NiFe2B in Pnma, no. 62 was studied in r2SCAN meta-GGA, where its formation energy equals -0.15 eV per atom. Within r2SCAN meta-GGA, LaCoSi3 in I4mm is found to have a formation energy of -0.62 eV per atom. Within r2SCAN meta-GGA, Y2CaSe3 in P-3m1, no. 164 is found to have a formation energy of -2.12 eV per atom. Within r2SCAN+rVV10, orthorhombic ScLaO3 is found to have a formation energy of -3.90 eV per atom.